4H-SiC (P63mc), Na on C's site, 4H polytype, hexagonal (h) C site, charge +3, Na relaxed off the site, like an interstitial beside a vacancy, no free-carrier scattering, 1e20 defects/cm³, averaged over directions
functional: HSE06 (partly with r2SCAN force constants) + T-matrix and Boltzmann transport
remark: the same calculation in r2SCAN missed its lab check on dopants that give free carriers; the defect's scattering is probably a little low; from a small supercell, whose images affect the defect strongly
loss of lattice thermal conductivity (LTC) at room temperature: 72 %
defect-induced thermal resistivity at room temperature: 5.5 m K/kW